| crystal | space group | system | theory | remark | transition level above valence band (+3/+2) [eV] | transition level below conduction band (+3/+2) [eV] |
|---|---|---|---|---|---|---|
| GaInZnO4 | R3m, #160 | niobium at the zinc position (NbZn) | DD-RSH-CAM | less sure for a partly filled d or f shell; the host's gap may be too wide | 4.01 | 0.45 |